monoclinic HfO₂, complex of Ti at the Hf position and an interstitial Li atom, μ_tot(q = +2) = 1 μB, μ_tot(q = +1) = 0 μB / HISS (remark: the same atoms are lower as another defect; such values missed their lab check) / emission linewidth at 0 K for electron capture by the +2 charge state 0.57 eV
Si, complex of substitutional As and substitutional Pt, μ_tot(q = +1) = 0 μB, μ_tot(q = 0) = 1 μB / HISS (remark: such values missed their lab check) / emission linewidth at 0 K for electron capture by the +1 charge state 0.12 eV / PL FWHM (0 K, hole capture, initial charge 0) 0.13 eV